* CuSbS [Pmn21]: r²SCAN magnitude of the Sb quadrupole coupling constant 254 MHz, highest-frequency Sb NQR line 74.0 MHz, principal EFG component V_zz at the S site 8.01 ×10²¹ V/m², asymmetry parameter η of the S EFG tensor 0.37, magnitude of the S quadrupole coupling constant 13.4 MHz, highest-frequency S NQR line 6.88 MHz
* Fr2RbGdCl6 [#225]: r2SCAN+rVV10 magnetization M 0.70 Bohr magnetons per atom
* Li2PbUCl8 [#2]: HSE06 max abs(m) in U atomic spheres 1.86 μ_B
* Rb4PdSbCl12 [#123]: r2SCAN+rVV10 mean Bader atomic volume of rubidium 26.8 Å^3, mean Bader atomic volume of palladium 12.7 Å^3, mean Bader atomic volume of antimony 14.4 Å^3, mean Bader atomic volume of chlorine 29.4 Å^3
* Cs2NbSCl5 [#107]: r2SCAN+rVV10 formation energy relative to the convex hull 0.0 meV/atom, cohesive energy (E_coh) 3.93 eV atom⁻¹, D_calc 3.53 g cm⁻³
* Y8GeSi3Te4 [R-3m]: r2SCAN+rVV10 electronic density of states N(E_F) with SO coupling 0.12 per eV per atom
* Ti3C2O [C2/m]: r²SCAN single-crystal elastic constant C46 4.5 GPa
* Mg3Pd7 [C2/m]: r²SCAN mean Bader atomic volume of magnesium 5.4 Å^3, mean Bader atomic volume of palladium 19.5 Å^3
* γ-SnF2 [P41212]: r²SCAN effective hole mass parallel to the ab plane 1.6 m_0, hole eff. mass (c direction) 1.4 m_0
* Ac6OsO12 [#148]: HSE06 computed bandgap energy 1.46 eV
* CaFe2(PO4)2(OH) [#55]: r2SCAN+U magnitude of the H quadrupole coupling constant 0.242 MHz, highest-frequency H NQR line 0.185 MHz
* Zr10Si7 [#162]: r²SCAN occupation n_4d per Zr atom 3.1, centroid of the occupied Zr 4d PDOS (E_F = 0) -1.83 eV, occupation n_3p per Si atom 3.0, centroid of the occupied Si 3p PDOS (E_F = 0) -2.56 eV
* ZnH2Cl2 [P42/mmc]: r2SCAN+rVV10 shifted to the HSE06 gap optical absorption edge at 1 μm⁻¹ (direct transitions only) 6.21 eV, computed offset of the absorption onset above the band gap 0.00 eV, optical absorption edge at 10 μm⁻¹ (direct transitions only) 6.49 eV, linear absorption coefficient (direct transitions, 589 nm) 0.00 per μm, η_max of an ideal 0.5 μm thick solar cell (direct transitions only) 0.0 %
* EuAuIn4 [#63]: r²SCAN electronic density of states N(E_F) with SO coupling 0.38 per eV per atom
* K3FeTa2O9 [#164]: r2SCAN+U electronic density of states N(E_F) with SO coupling 0.33 per eV per atom
* Cu2Au6Zn [#12]: r²SCAN principal EFG component V_zz at the Cu site -0.63 ×10²¹ V/m², asymmetry parameter η of the Cu EFG tensor 0.13, magnitude of the Cu quadrupole coupling constant 3.33 MHz, highest-frequency Cu NQR line 1.67 MHz, principal EFG component V_zz at the Zn site -2.63 ×10²¹ V/m², asymmetry parameter η of the Zn EFG tensor 0.88
* La2Cu4Zn5 [#69]: r²SCAN absorption cross section per particle volume (C_abs/V) for a small sphere immersed in water, 400 to 700 nm 19 μm²/μm³, absorption cross section per particle volume (C_abs/V) for a small sphere immersed in water, 700 to 1350 nm 5.2 μm²/μm³
* TiNiZn2 [#139]: r²SCAN 3d-projected local density of states at the Fermi level per eV per titanium atom 0.94, 3d-projected local density of states at the Fermi level per eV per nickel atom 0.46, 3d-projected local density of states at the Fermi level per eV per zinc atom 0.010
* K2TlAlO4 [#82]: r²SCAN electron DOS effective mass 0.53 m_0, effective conduction band density of states (300 K) 9.7e+18 cm⁻³, energy difference between the first and second conduction bands 4.41 eV, hole effective mass m_h* 12 m_0, effective hole mass for density of states calculations 27 m_0, effective density of states in the valence band at 300 K 3.4e+21 cm⁻³
* Ba3In2Al2 [C2/m]: r²SCAN magnitude of the Al quadrupole coupling constant 5.44 MHz, highest-frequency Al NQR line 1.54 MHz
* ZnGaON [#26]: r²SCAN bulk modulus K 168 GPa
* C11H14AuCl4NOS [P-1]: r2SCAN+rVV10 computed minimum direct band gap 1.86 eV, computed band gap with SOC 1.90 eV
* CsCaCo2Cl8 [P-1]: r2SCAN+U+rVV10 energy offset ΔE to the next same-spin valence band 0.18 eV
* RbCr2Cl6 [#162]: HSE06 max abs(m) in Cr atomic spheres 3.16 μ_B